First-principles data

## cubic Ag$_3$BiSe$_4$ [P$\bar{4}$3m, cubic]
PET-MAD-S 1.6 (machine-learned potential) results
remark: without LO-TO splitting
top optical phonon: 164 cm⁻¹

## monoclinic Ge$_4$NiRu$_3$ [Pm, monoclinic]
r2SCAN meta-GGA results
density: 9.400 g/cm³
mean distance to the nearest neighbour: 2.440 Å
lattice constant a: 5.822 Å
lattice constant b: 3.099 Å
lattice constant c: 6.389 Å
β of the conventional cell: 90.05 °

## tetragonal Mn$_2$Se$_4$Si [I$\bar{4}$2m, tetragonal]
PBEsol+SOC results
net moment: 0.00 μB per atom

## cubic perovskite F$_3$NiTl [Pm$\bar{3}$m, cubic], ε$_{biax}$ = -2% in the (110) plane
HSE06 hybrid DFT results
computed band gap: 4.33 eV

## RbNaLiNiO2 [I-4m2]
HSE06 hybrid DFT results
net moment: 0.17 μB per atom

## orthorhombic CTe$_2$ (carbon ditelluride) [Ibam, orthorhombic], initialized in the C2/c phase
DFT-LDA results
remark: doubtful: it includes the strain energy of another functional's geometry
energy relative to the Ibam structure: 5.180 meV/atom

## orthorhombic Li$_3$TaO$_4$ (trilithium tantalate) [Pmn2$_1$, orthorhombic], external pressure of 7.5 GPa
DFT-LDA results
mean electron mass: 0.99 electron masses

## rhombohedral AuBa$_2$BrSe$_2$ [R$\bar{3}$m, rhombohedral]
SCAN results
energy of formation: -1.71 eV per atom

## tetragonal IrMo$_4$Ti$_5$ [P4/mmm, tetragonal]
HSE06 hybrid DFT results
volume: 15.3 Å³ per atom

## hexagonal CaO$_3$Pd [P6$_3$/mmc, hexagonal]
SCAN results
hole mass (harmonic mean over directions): 2.044 m_e

## orthorhombic Al$_2$CuIr$_2$MnZr$_2$ [Fmm2, orthorhombic]
r2SCAN meta-GGA results
density: 10.12 g/cm³
mean distance to the nearest neighbour: 2.653 Å
lattice constant a: 8.713 Å
lattice constant b: 8.795 Å
lattice constant c: 12.66 Å

## Ga3BN3P [Cm], at 9 GPa
DFT (PBEsol) results
volume: 11.1 Å³ per atom